First-principles data

## the gas-phase reaction ZnCl2 + H2S → ZnCl(SH) + HCl
CCSD(T)//PBE0-D3(BJ) results
remark: not checked against measurements
reaction enthalpy at 298 K: 28.5 kJ/mol

## gas-phase reaction IrCl3 + CH3OH → Ir(CH3O)Cl2 + HCl
r2SCAN-D4//ωB97X-D3(BJ) results
remark: the same calculation in ωB97M-V missed its lab check on transition metals' reaction enthalpies; a ground state's spin is unsure; strong spin-orbit coupling is left out
reaction enthalpy at 298 K: 24.2 kJ/mol

## gas-phase reaction Sc(OMe)3 + NH3 → Sc(NH2)(OMe)2 + MeOH
CCSD(T)//PBE0-D3(BJ) results
remark: not checked against measurements
reaction enthalpy at 298 K: 75.1 kJ/mol

## formation of RuCl3 and SiCl4 from RuCl4 and SiCl3 via gas-phase abstraction
ωB97M-V//ωB97X-D3(BJ) results
remark: this method missed its lab check on transition metals' reaction enthalpies; a ground state's spin is unsure
reaction enthalpy at 298 K: -234.3 kJ/mol
Gibbs energy of reaction at 100 °C and 1 bar: -235.4 kJ/mol
Gibbs energy of reaction at 200 °C and 1 bar: -236.0 kJ/mol
Gibbs energy of reaction at 300 °C and 1 bar: -236.7 kJ/mol
Gibbs energy of reaction at 400 °C and 1 bar: -237.3 kJ/mol

## gas-phase reaction SiH2Cl2 → SiCl2 + H2
rev-vdW-DF2//PBE0-D3(BJ) results
remark: not checked against measurements
reaction enthalpy at 298 K: 122.4 kJ/mol

## gas-phase reaction Ni(PF3)4 → Ni(PF3)3 + PF3
PBE0-D3(BJ) results
remark: the same calculation in ωB97M-V missed its lab check
reaction enthalpy at 298 K: 149.8 kJ/mol
reaction entropy at 298 K and 1 bar: 208 J/(mol K)

## the gas-phase reaction CoF2 + H2 → CoHF + HF
r2SCAN-D4//PBE0-D3(BJ) results
remark: not checked against measurements; the program warned about an electronic state
reaction enthalpy at 298 K: 114.3 kJ/mol

## the gas-phase reaction RuCl2(CO)3 → RuCl(CO)3 + Cl
ωB97M(2)//PBE0-D3(BJ) results
remark: not checked against measurements
reaction enthalpy at 298 K: 302.9 kJ/mol

## gas-phase reaction cyclo[C(CH3)CH2CH2CHCHCH] → cyclo[C(CH2)CH2CHCHCHCH] + H2
CCSD(T)//PBE0-D3(BJ) results
remark: not checked against measurements
reaction enthalpy at 298 K: 115.2 kJ/mol

## gas-phase reaction Ru(MeCp)(dmpd) + H2 → Ru(dmpd)H + MeCpH, dmpd: 2,4-dimethylpentadienyl
CCSD(T)//PBE0-D3(BJ) results
remark: not checked against measurements
reaction enthalpy at 298 K: 312.0 kJ/mol

## gas-phase reaction TiCp2Cl2 + H2 → TiCpHCl2 + CpH
ωB97M-V//PBE0-D3(BJ) results
remark: not checked against measurements
reaction enthalpy at 298 K: 104.1 kJ/mol
Gibbs energy of reaction at 298 K and 1 bar: 81 kJ/mol
Gibbs energy of reaction at 500 K and 1 bar: 66 kJ/mol
Gibbs energy of reaction at 700 K and 1 bar: 53 kJ/mol

## gas-phase reaction Ge(acac)2 + H2O → Ge(OH)(acac) + Hacac, acac: acetylacetonato
ωB97M(2)//PBE0-D3(BJ) results
remark: not checked against measurements
reaction enthalpy at 298 K: 5.9 kJ/mol